Formula & Symmetry & Theory & Remark & Result \\
\hline
IrSrF$_6$ & R$\bar{3}$, no. 148 & r2SCAN meta-GGA & - & gap slope with pressure -15.8 meV/GPa; calculated gap slope with log volume 0.20 eV; calculated least direct gap slope with log volume 0.26 eV; log moment slope with log volume 0.01; hydrostatic bulk modulus 12.7 GPa \\
Al$_2$RhLa$_6$ & P$\bar{6}$2m, no. 189 & r2SCAN meta-GGA & - & plasma frequency 1.87 eV; rms Fermi velocity 1.85 ×10⁵ m/s; resistivity times mean free path 28.9 ×10⁻¹⁶ Ω m²; lowest plasma frequency 1.36 eV; highest plasma frequency 2.60 eV; resistivity times mean free path along best axis 15.7 ×10⁻¹⁶ Ω m² \\
ordered Ba$_{0.8}$Ca$_{0.2}$H$_2$ & R$\bar{3}$m, no. 166 & HSE06 hybrid DFT & - & calculated band gap 1.7 eV \\
C$_{17}$H$_{14}$NOP & P$\bar{1}$, no. 2 & r²SCAN+rVV10 & - & mean Bader basin volume (C) 11.3 Å³; mean Bader basin volume (H) 6.3 Å³; mean Bader basin volume (P) 17.3 Å³; mean Bader basin volume (O) 17.8 Å³; mean Bader basin volume (N) 13.6 Å³ \\
CdK$_3$Cl$_5$ & I4/mcm, no. 140 & r²SCAN+rVV10 & - & electron effective mass 0.57 electron masses \\
InZr$_4$Si & P4/mcc, no. 124 & r2SCAN meta-GGA & - & unscreened plasma energy of free electrons 3.12 eV; least unscreened plasma energy over polarisations 2.87 eV; lowest plasmon 16.05 eV; plasmonic quality −ε1/ε2 at 633 nm 0.12; sunlight absorbed by an opaque piece 43 %; daylight through a 10 nm film 28 % \\
Cu$_2$ZrP$_2$ & Cmcm, no. 63 & r2SCAN meta-GGA & - & plasma frequency 3.88 eV; rms Fermi velocity 5.61 ×10⁵ m/s; resistivity times mean free path 20.3 ×10⁻¹⁶ Ω m²; lowest plasma frequency 2.43 eV; highest plasma frequency 4.84 eV; resistivity times mean free path along best axis 13.2 ×10⁻¹⁶ Ω m² \\
AmAgKTe$_3$ & Cmcm, no. 63 & r²SCAN+rVV10 & - & states at the Fermi level per eV per atom of its element (Ag 4d) 0.15; states at the Fermi level per eV per atom of its element (Am 6d) 0.11; states at the Fermi level per eV per atom of its element (Am 5f) 1.04; states at the Fermi level per eV per atom of its element (Te 5s) 0.006; states at the Fermi level per eV per atom of its element (Te 5p) 0.55 \\
CsRb(NO3)2 & C2/c & r2SCAN meta-GGA & - & electron mass (at 4° from [101]) 1.8 m_e; electron mass (along b) 2.1 m_e; electron mass (at 8° from [10−1]) 4.5 m_e \\
Ir$_2$Ni$_6$Mn & P$\bar{1}$, no. 2 & r2SCAN meta-GGA & - & plasma frequency 3.39 eV; rms Fermi velocity 2.28 ×10⁵ m/s; resistivity times mean free path 12.0 ×10⁻¹⁶ Ω m²; lowest plasma frequency 2.75 eV; highest plasma frequency 4.02 eV; resistivity times mean free path along best axis 9.92 ×10⁻¹⁶ Ω m² \\
orthorhombic gallium(III) selenide & - & r²SCAN+rVV10 & - & electron mass (along a) 0.14 m_e; electron mass (along c) 0.17 m_e; electron mass (along b) 0.22 m_e \\
SnAu$_2$Mg$_8$ & Cm, no. 8 & r2SCAN meta-GGA & - & resistivity times mean free path along worst axis 20.4 ×10⁻¹⁶ Ω m² \\
LaIrIn2 & Cmcm & r2SCAN meta-GGA & - & resistivity times mean free path along worst axis 21.4 ×10⁻¹⁶ Ω m² \\
Bi$_2$In$_3$Mg$_8$ & Cmmm, no. 65 & r2SCAN meta-GGA & - & permittivity at 633 nm (ε1) 0.28; permittivity at 633 nm (ε2) 29 \\
ZnFe$_2$Hf$_2$ & Immm, no. 71 & r2SCAN meta-GGA & metallic, and in good metals electrons carry most of the heat & bulk over shear modulus 2.43; longitudinal sound speed 4.27 km/s; transverse sound speed 2.20 km/s; mean sound speed 2.46 km/s; Debye temperature 291 K; minimum lattice thermal conductivity 0.76 W/(m K) \\
NbTiEuNaO$_6$F & Imma, no. 74 & r2SCAN meta-GGA & - & mean Bader basin volume (Na) 8.1 Å³; mean Bader basin volume (Eu) 15.2 Å³; mean Bader basin volume (Ti) 6.8 Å³; mean Bader basin volume (Nb) 8.8 Å³; mean Bader basin volume (O) 13.7 Å³; mean Bader basin volume (F) 14.2 Å³ \\